Q: What does optB88-vdW on rev-vdW-DF2 geometries give for an ordered monolayer of the thiol C7H8S (R-SH → RS* + ½ H2, R = benzyl) on bare Ir(111) (remark: this kind of calculation missed its lab check)?
A: The most favourable monolayer density in terms of energy per molecule (of 3.93, 4.49 and 5.24) is 3.93 molecules/nm².

Q: What does optB88-vdW on rev-vdW-DF2 geometries give for an ordered monolayer of the thiol C18H38S (R-SH → RS* + ½ H2, R = octadecyl) on bare WC(0001), ending in W (remark: this kind of calculation missed its lab check)?
A: The most favourable monolayer density in terms of energy per molecule (of 3.9, 4.55 and 5.47) is 3.90 molecules/nm².

Q: What does optB88-vdW on rev-vdW-DF2 geometries give for an ordered monolayer of the phosphonic acid C6H6F9O3P (R-PO(OH)2 → RPO3H* + H*, R = 1H,1H,2H,2H-perfluorohexyl, H* on a surface anion) on clean wurtzite ZnO(10-10) (remark: this kind of calculation missed its lab check)?
A: The most favourable monolayer density in terms of energy per molecule (of 1.99, 2.39 and 2.98) is 2.98 molecules/nm².

Task: estimate the optB88-vdW on rev-vdW-DF2 geometries result for an ordered monolayer of the amine C6H7N (R-NH2 → RNH2*, R = phenyl) on clean Ta(110) (remark: this kind of calculation missed its lab check; at one density or more, not every molecule is bonded to the surface; at one density or more, a ring has leant over, and binds through its carbons).
Answer: most favourable monolayer density in terms of energy per molecule (of 3.72, 4.35 and 5.21) 4.35 molecules/nm²